DFT (PBEsol) gives CoNiSi2 (cobalt nickel silicide) in Pmc21, #26 (biaxial ε∥ = -2.4%, (001) plane) a unit-cell parameter a of 3.032 angstrom, a b-axis lattice constant of 5.612 angstrom, a c of 5.315 angstrom, a calculated density of 6.380 g/cm³, an average nearest-neighbor distance ⟨dNN⟩ of 2.248 angstrom and a shortest Ni–neighbor distance in the first coordination shell of 2.270 angstrom. DFT (PBE) predicts that TaHfC2 (tantalum hafnium carbide) in P-6m2, #187 (remark: doubtful: it includes the strain energy of another functional's geometry) has an enthalpy of formation of -0.2 eV/atom. DFT (PBEsol) gives Y2InGaSe6 (yttrium indium gallium selenide) in P-6m2, #187 (at 16 gigapascals) a volume of 23 A^3/atom. DFT (PBE) gives RuCo3Si8 in Cmmm a unit-cell parameter a of 7.617 angstrom, a b-axis lattice constant of 11.11 angstrom, a c of 3.799 angstrom, a calculated density of 5.191 g/cm³ and an average nearest-neighbor distance ⟨dNN⟩ of 2.325 angstrom. DFT-LDA gives Mg2TiO4 (dimagnesium titanate) in P4122, #91 (biaxial ε∥ = -1.5%, (001) plane) an εzz (z normal to the (001) plane) of 1.790 %. DFT (r2SCAN) gives intermetallic Pt2MnGa in Fm-3m, #225 a net magnetization of 1.1 μB per atom. PET-OMat-S (machine-learned potential) predicts that In4GaPAs4 in I4mm, #107 (biaxial ε∥ = +0.75%, (001) plane) has a volume of 23 A^3/atom. MACE-MPA-0 (machine-learned potential) gives cubic perovskite lead(II) titanate a bulk modulus of 176 GPa. Experiment gives PbTiO3 (tetragonal perovskite, P4mm) a bulk modulus of 82.4 GPa (Birch-Murnaghan fit, K0' assumed 4.0, X-ray diffraction compression). DFT (PBE) predicts that In5PSb4 in R3m, #160 (+4.5% shear, axes [0001] and [1-100]) (remark: doubtful) has a D(E) averaged from about 0.2 eV below to about 0.2 eV above EF of 0.048 states/eV per atom. DFT-LDA gives TaNbN2 (tantalum niobium nitride) in Cm, #8 (under uniaxial strain of +2.4% in the [001] direction) a volume of 11 A^3/atom. DFT-LDA gives a sheet of ScTeCl (uniaxially strained by +2% along a shortest lattice vector) a hole effective mass mh* harmonically averaged over directions of 1.543 m₀. DFT (PBEsol) gives MgCdC12 in P6/mmm (at 5 GPa) (remark: doubtful) a D(E) averaged from about 0.4 eV below to about 0.4 eV above EF of 0.141 states/eV per atom.